First-principles data

compound	case	method	remark	result
In-substituted wurtzite AlN (16.7% of all cation sites) with substitution limited to every second c-plane cation layer	no external stress, supercell composition Al40In8N48	HSE06 on r²SCAN+rVV10 geometries	this method missed its lab check	calculated band gap (counting any defect levels) 4.01 eV
bare ruthenium(0001)	reaction TiI4 → TiI3* + I*, 10 Pa gas pressure, 1.01 nm² cell	transition-state theory on optB88-vdW//r²SCAN+rVV10	r2SCAN+rVV10 missed its lab check on sticking probabilities; a lower path may exist; other bonds change too	log10 of the net rate per site in s⁻¹, ignoring competing reactions (150 °C) 4.0; log10 of the net rate per site in s⁻¹, ignoring competing reactions (250 °C) 4.0; log10 of the net rate per site in s⁻¹, ignoring competing reactions (350 °C) 4.0; log10 of the net rate per site in s⁻¹, ignoring competing reactions (450 °C) 3.9
removal of one fluorine atom from an isolated CoF(NH2) molecule to leave Co(NH2)	-	ωB97M-V//ωB97X-D3(BJ)	not checked against measurements; spin-contaminated	bond dissociation energy at 0 K 5.31 eV
SiO2 on the basal planes of 4H-SiC	interstitial H (charge +1; at the interface at the C face (000-1) of 4H-SiC; nearest its centre are H at 0.0 Å, C at 1.1 Å and Si at 1.8 Å) in a stack	PBEsol on HSE06 geometries	atoms' shifts narrowly missed their lab check; one small model of the interface	initial-state O 1s binding-energy shift caused by the defect (one atom 2.7 Å from the defect's centre) 0.64 eV; initial-state C 1s binding-energy shift caused by the defect (one atom 2.8 Å from the defect's centre) 0.73 eV; initial-state C 1s binding-energy shift caused by the defect (one atom 2.9 Å from the defect's centre) 0.55 eV; initial-state Si 2p binding-energy shift caused by the defect (one atom 2.9 Å from the defect's centre) 0.85 eV; initial-state O 1s binding-energy shift caused by the defect (one atom 3.0 Å from the defect's centre) 0.78 eV; initial-state Si 2p binding-energy shift caused by the defect (one atom 3.2 Å from the defect's centre) 0.51 eV
a-InGaZnO (In:Ga:Zn = 3:1:2)	O atom (bonded to 3 In and 1 Zn; 3.22 Å from the defect) at interstitial H (charge -1; as a hydroxyl; nearest metals Zn at 2.4 Å, Zn at 2.4 Å, Zn at 2.6 Å, In at 2.6 Å and In at 2.7 Å)	r²SCAN	not checked against measurements; a learned potential made the glass; it may ionize in a larger cell; metals trap two of the electrons, and in HSE06 such forms are almost never as stable as charge +1; without the cell's charged background, about 0.2 eV higher per unit of positive charge; with the core hole its sign may differ	initial-state O 1s binding-energy shift (relative to its element's mean in the defect-free film) 0.88 eV; initial-state O 1s binding-energy shift (relative to the same atom without the defect) 0.07 eV
diffusion of the interstitial O in bulk θ-CuAl2	-	r²SCAN	not checked against measurements	migration barrier 1.36 eV
free pair of neutral niobium and indium atoms	classical trajectories on the repulsive branch of the lowest potential curve found, at the stated c.m. energy	scalar-relativistic ωB97M-V	not checked against measurements	momentum-transfer cross section (at 100 eV) 5.24 Å²; momentum-transfer cross section (at 300 eV) 3.27 Å²; momentum-transfer cross section (at 1000 eV) 1.84 Å²; momentum-transfer cross section (at 3000 eV) 0.995 Å²
reaction ScCl3(OH2)(g) + e⁻ → ScCl3⁺(g) + H2O(g) + 2e⁻	-	B2GP-PLYP-D3(BJ)//ωB97X-D3(BJ)	not checked against measurements	thermochemical threshold energy at 0 K 12.22 eV
a-InGaZnO (In:Ga:Zn = 2:2:1)	O atom (bonded to 1 Ga and 2 Zn at 1.83 to 1.91 Å), quenched structure 6, no defects	r²SCAN	such values missed their lab check; a learned potential made the glass	quadrupole coupling C_Q of ¹⁷O 5.04 MHz; field-gradient asymmetry η 0.19
monoclinic HfO2	C–Mg complex (C_O–Mg_Hf), lowest-energy configuration for each charge state	HSE	not checked against measurements	relaxation volume (charge +1, Fermi level at the valence band top) -1.1 Å³; relaxation volume (charge +1, Fermi level at the conduction band bottom) -1.0 Å³
β-Si3N4(0001) with 6.0 NH2 and 6.0 NH per nm²	reaction N-SiH2(NEt2)* + NH2 → N-SiH(NEt2)* + NH3 (hydrogen abstraction by a radical; following N-H* + SiH2(NEt2)2 → N-SiH2(NEt2)* + HNEt2; the grafted Si is bonded to one NH of the surface), 1.50 nm² cell	r²SCAN+rVV10	-	zero-point correction to the activation barrier (from the adsorbed state) 0.00 eV; zero-point correction to the transition-state energy (relative to the separated reactants) 0.04 eV; zero-point correction to the reaction energy (from the separated reactants to the separated products) 0.16 eV
gaseous OCH3	name: methoxy radical	ωB97X-D3(BJ)	-	zero-point energy 1.000 eV; lowest harmonic wavenumber 717 cm-1; highest harmonic wavenumber 3064 cm-1
adsorbed H2O on Ni–Si-terminated NiSi(010) (lattice constants ordered b < a < c)	-	rev-vdW-DF2	-	zero-point energy change on adsorption 0.06 eV; net Bader charge on the adsorbate -0.14 e; work function change on adsorption (one adsorbate per 1.16 nm²) -0.27 eV; highest harmonic wavenumber of the adsorbate 3248 cm-1
hydroxylated hexagonal La2O3(0001), with 10.0 OH per nm²	surface O atom (bonded to 3 La, and to Mo of the adsorbate; 0.7 Å below the adsorbate-free surface's top heavy atom) beside the adsorbed product of the step O-H* + MoO2Cl2 → O-MoO2Cl* + HCl, coverage 0.83 per nm²	r²SCAN ΔSCF on r²SCAN+rVV10 geometries	its lab check passed, but had no case like this; one of several forms of this termination; the surface is metastable, as it has a lower form; the product may have lower forms; a little less sure, as it converged slowly	core-level O 1s binding energy (from the vacuum level of the adsorbate-free surface, calibrated to one measured line) 534.07 eV
bare Mo(110) versus hydroxylated monoclinic ZrO2(-111), with 4.5 bridging OH per nm²	initial uptake of MoOCl4 with no inhibitor, precursor at 10 Pa	transition-state theory on optB88-vdW//r²SCAN+rVV10 (no better than guessing on published processes)	r2SCAN+rVV10 missed its lab check on sticking probabilities; first steps on ideal surfaces, not a film's selectivity; this approach missed its lab check on selectivity; uptake on Mo(110) may be too high	log10 of the uptake rate on Mo(110) over that on ZrO2 (250 °C) 0.0; log10 of the uptake rate on Mo(110) over that on ZrO2 (400 °C) 0.0; log10 of the uptake rate on Mo(110) over that on ZrO2 (550 °C) 0.0
a-InGaZnO4	O atom (bonded to 1 In, 1 Ga and 1 Zn; 2.85 Å from the defect) at an O vacancy holding one H (charge +1; as H on metal; the missing O was bonded to 1 In, 1 Ga and 1 Zn; nearest metals Zn at 1.9 Å, Ga at 2.0 Å, In at 2.2 Å, Ga at 2.6 Å and Ga at 2.9 Å)	LAK on r²SCAN geometries	such values missed their lab check; a learned potential made the glass	quadrupole coupling C_Q of ¹⁷O 4.79 MHz
exit-channel complex of the protolysis RuF5(g) + N2H4(g) → Ru(NH2NH)F4(g) + HF(g)	multiplicity = 4	r²SCAN-D4//ωB97X-D3(BJ)	not checked against measurements; spin-contaminated	enthalpy at 298 K relative to the separated reactants -191.7 kJ/mol
Σ27 (552)[1-10] symmetric tilt grain boundary in bcc Ta	-	r²SCAN + Landauer transport	this method missed its lab check; may depend on the cell's size	specific resistance 0.875 fΩ m²; mean electron reflection probability 60.0 %; Landauer conductance per area 0.6859 ×10¹⁵ S/m²
Ba-doped m-Hf0.5Zr0.5O2 (P21/c), 9.38 cat% Ba, with 4.69% compensating O vacancies	stress-free, Zr15Hf14Ba3O61 SQS supercell, one configuration	r²SCAN+rVV10	not checked against measurements	mean optical permittivity 4.65
SiOCH, modeled as methylated amorphous SiO2 with 2.8 Si-CH3 and 1.4 OH per nm²	reaction OH* + nPrCOOH → C4H7O2* + H2O (nPrCOOH = butanoic acid), in-plane cell area 1.45 nm²	r²SCAN+rVV10	this method missed its lab check on barriers; one patch of a glass that a learned potential made; the slab may have a lower form	activation barrier (from the adsorbed state) 0.82 eV; transition-state energy (relative to the separated reactants) -0.15 eV
SiHBr3* dissociation into SiHBr2* and Br* on the Si-terminated C49-TiSi2(021) surface (a < c < b)	-	RPBE//rev-vdW-DF2	the saddle is mainly another motion than the bond's breaking; further bonds break past the saddle	energy of the transition state relative to the gas-phase reactant 0.72 eV
the gas-phase dissociative ionization e⁻ + GeCl3(SMe) → GeCl3⁺ + SMe + 2 e⁻	-	PBE0-D3(BJ)//ωB97X-D3(BJ)	not checked against measurements	thermochemical threshold energy at 0 K 11.50 eV
gaseous HfH(NMe2)3⁺	doublet, cation of: tris(dimethylamido)hydridohafnium	ωB97X-D3(BJ)	-	Hirshfeld charge on the Hf atom 0.74 e; Hirshfeld charge on the lone H on the central Hf -0.19 e; least positive Hirshfeld charge on one dimethylamido ligand 0.00 e; most positive Hirshfeld charge on one dimethylamido ligand 0.41 e; Hirshfeld spin population on the Hf atom -0.02; Hirshfeld spin population on the lone H on the central Hf 0.00
amorphous Ta2O5 with 4.7 OH per nm²	reaction BuSH → SBu* + H* (by S-H scission; BuSH = butanethiol), 1.27 nm² cell	optB88-vdW//r²SCAN+rVV10	r2SCAN+rVV10 missed its lab check on barriers; one patch of a glass that a learned potential made; the slab has a lower form	activation barrier (from the adsorbed state) 0.82 eV; transition-state energy (relative to the separated reactants) -0.59 eV